Hf3S2SeTe3 in P31m, sheet, 2 layers by r²SCAN+D3(BJ) => electron affinity 4.70 eV
NiNbO4 in I41md, (110) surface, 9.3 Å film by DFT-HSE06 => electron affinity 7.11 eV
magnesium cadmium zinc selenide (Mg2CdZnSe4) in Cm, no. 8, (010) surface plane, d_slab = 4.2 Å by DFT (LDA) => electron affinity 3.57 eV
Zn5STe4 in Imm2, (100) surface, 4.2 Å film by DFT-PBEsol => electron affinity 3.02 eV